Calculations on gaseous GeMe3I (name: iodotrimethylgermane) with binary-encounter-Bethe (BEB) theory on Hartree-Fock orbitals with an ωB97M-V threshold (remark: not checked against measurements) yield a total electron-impact ionization cross section at 70 eV of 17.7 Å², a total electron-impact ionization cross section at 100 eV of 16.6 Å², a total electron-impact ionization cross section at 200 eV of 12.5 Å², a total electron-impact ionization cross section at 500 eV of 7.02 Å² and a total electron-impact ionization cross section at 1000 eV of 4.19 Å².
Calculations on an In atom (bonded to 5 O; to 6 O without the defect; 3.02 Å from the defect) at an O vacancy (charge 0; the missing O was bonded to 4 In; nearest metals In at 1.9 Å, In at 2.1 Å, In at 2.3 Å, In at 3.0 Å and Ga at 3.2 Å) in amorphous In-Ga oxide (In:Ga = 3:1) with DFT (r2SCAN) (remark: such values missed their lab check, which had only other elements; a learned potential made the glass; it may ionize in a larger cell) yield a nuclear quadrupole interaction constant C_Q(¹¹⁵In) of -307 MHz and an electric-field-gradient (EFG) asymmetry η of 0.82.
With DFT (r2SCAN), we obtain for cubic CoSi2 (Fm-3m) (C1 fluorite lattice, fully relaxed shear along [110] on the (001) plane) an E_strain at shear strain γ = 1.4% of 0.8 meV atom⁻¹, an E_strain at shear strain γ = 3.5% of 4.8 meV atom⁻¹, an E_strain at shear strain γ = 7% of 19.2 meV atom⁻¹ and an E_strain at shear strain γ = 10.5% of 41.4 meV atom⁻¹.
With DFT-PBEsol, we obtain for the coincidence interface of Rh(111) with N-terminated wurtzite AlN(000-1) (matched at 4:3 surface cells, rotated by 30°, AlN strained by -0.1% and -0.1%) (remark: the same calculation in r2SCAN missed its lab check; an idealized interface) a W_adh of 3.62 J/m2.
Calculations on gaseous MoI4 with ωB97M-V//PBE0-D3(BJ) yield a spin multiplicity of the lowest-energy spin state of 3.
Calculations on a Zn atom (bonded to 5 O at 1.95 to 2.22 Å; 2.0 Å into the amorphous In3GaZn2O8 from the interface) in a stack of amorphous Al2O3 on amorphous In3GaZn2O8 with HSE06 ΔSCF (remark: atoms' shifts narrowly missed their lab check; one small model of the interface) yield a ΔE_B(Zn 2p) referenced to the average line position inside the a-In3GaZn2O8 layer of 0.61 eV.
With transition-state theory on HSE06-D3(BJ)//r²SCAN+rVV10, we obtain for the reaction Si-H* + MoCp2H2 → Si-MoH(C5H5)2* + H2 (MoCp2H2 = bis(cyclopentadienyl)dihydridomolybdenum) on Si(100)-(2×1):H with one H per dimer atom (1.18 nm² surface unit cell, gas-phase pressure of 10 Pa) (remark: r2SCAN+rVV10 missed its lab check on sticking probabilities; with estimated vibrations) a log10(r_net / s⁻¹) per site at 150 °C, competing reactions neglected of -12.2, a log10(r_net / s⁻¹) per site at 250 °C, competing reactions neglected of -10.0, a log10(r_net / s⁻¹) per site at 350 °C, competing reactions neglected of -8.5 and a log10(r_net / s⁻¹) per site at 450 °C, competing reactions neglected of -7.4.
Calculations on a vacancy of Al next to a vacancy of O in θ-Al2O3 (C2/m) (charge 0, spin 1/2, on the Al site with 4 O at a mean 1.77 Å and the O site with 3 Al at a mean 1.83 Å, about Cs symmetry, nucleus: Al with 6 O at 1.88 to 1.96 Å, part of the defect, 3.6 Å from the atom with the most spin) with r²SCAN on HSE06 geometries yield an e²qQ/h of ²⁷Al of 6.12 MHz and a site spin magnetisation (Voronoi-cell integration) of -0.001 electrons.
Calculations on an O atom (bonded to 3 In and 1 Zn; 2.82 Å from the defect) at an O vacancy holding two H (charge 0; as two H on metals; the missing O was bonded to 3 In; nearest metals In at 2.0 Å, In at 2.2 Å, In at 2.5 Å, Zn at 2.6 Å and In at 3.6 Å) in amorphous In-Ga-Zn oxide (In:Ga:Zn = 3:1:1) with HSE06 on r²SCAN geometries (remark: such values missed their lab check; a learned potential made the glass) yield an oxygen-17 quadrupolar coupling C_Q of 2.55 MHz.
Calculations on P at the Sb position (P_{Sb}) in AlSb (uncharged) with hybrid DFT (HSE06) yield a P–Al interatomic distance (4 closest Al neighbours) of 2.45 angstrom and a radial force constant k_r between P and each of its 4 nearest Al neighbours of 4.5 eV/Å².
With transition-state theory on rev-vdW-DF2//r²SCAN+rVV10, we obtain for the reaction H* + H* → H2(g) (recombinative desorption) at neighbouring atoms of two dimers in one row (Si-H and C-H) on otherwise clean Si(001)-2×1 (2.36 nm² cell) (remark: r2SCAN+rVV10 missed its lab check on barriers; a state with two lone dangling bonds may have a lower, spin-polarized form) a lg(k/s⁻¹) at 400 °C of -3.8, a lg(k/s⁻¹) at 600 °C of 0.2, a lg(k/s⁻¹) at 800 °C of 2.7 and a lg(k/s⁻¹) at 1000 °C of 4.4.
Calculations on amorphous In-Al-Zn oxide (In:Al:Zn = 1:1:1) with DD-RSH-CAM (Thomas-Fermi range) (remark: a learned potential made the glass; not checked against measurements; this method's gaps are too wide, to judge by measurements on In-Ga-Zn oxides; larger cells give narrower gaps) yield a computed band gap counting localized tail states as band states of 4.79 eV.
Calculations on the reaction O-H* + Ge2H6 → O-GeH2(GeH3)* + H2 on methylated amorphous SiO2 (a model of SiOCH), with 2.8 Si-CH3 and 1.4 OH per nm² (1.45 nm² cell, gas at 10 Pa) with transition-state theory on HSE06-D3(BJ)//r²SCAN+rVV10 (remark: not checked against measurements; one patch of a glass that a learned potential made; the slab may have a lower form) yield a log10 of the rate coefficient for desorption of the gaseous product in s⁻¹ at 250 °C of 12.9.
With RPBE, we obtain for Pd at the Σ3 (111)[1-10] symmetric tilt grain boundary in bcc Mo (one solute atom per 0.69 nm²) (remark: only its sign in r2SCAN was checked against measurements) a solute-induced change in the work of separation per solute atom in the Rice-Wang model, solute staying where cleavage leaves it (negative = embrittling) of -0.39 eV.
Calculations on a freestanding ZrO2 membrane with (101) faces and 8 cation layers, derived from the polar oIII polymorph (Pca2_1) (c-axis polarization, 3 H2O added to each side of the slab, in-plane cell area 37 Å²) with PBEsol on r²SCAN+rVV10 geometries (remark: not checked against measurements; it may have no barrier to the lower form; sensitive to the arrangement of H; only metastable) yield an E_vac at the face with positive polarisation charge referenced to E_vac at the face with negative polarisation charge of -2.29 eV.
With PBE0-D3(BJ)/SMD//B3LYP-D4, we obtain for the aqueous oxidation of the Ge-Si bond of Ge(SiH3)(OH)2-SiH3 (a cluster model of SiGe) by HO2⁻ (2 further explicit waters, etchant at 1 mol/L, multistep oxidation) (remark: this method missed its lab check; the change with temperature is unreliable; another path, with a much lower barrier, may be taken instead; ωB97M-V's barriers for Ge and SiGe are far above those from measured etch rates) a per-bond log10 TST rate (rate in s⁻¹) for 1 M etchant at T = 80 °C of 5.6.